Within RPBE//r2SCAN+rVV10, the etch step (*O)3Si(NH2) + HF(g) → (*O)3SiF + NH3(g) (HF replacing NH2) on α-cristobalite SiO2 (101) slab, NH2 coverage 4.9 nm⁻² (simulation cell of 1.63 nm²) (remark: not checked against measurements; the surface is metastable, as it has a lower form) is found to have a ΔE_ads prior to reaction (< 0 when bound) of -0.47 eV, an energy of the separated products relative to the separated reactants of -0.78 eV, an energy of the separated products relative to the separated reactants for the best site found of -0.91 eV, an energy of the adsorbed products relative to the separated reactants of -0.89 eV and an energy required to desorb the volatile reaction product of 0.11 eV.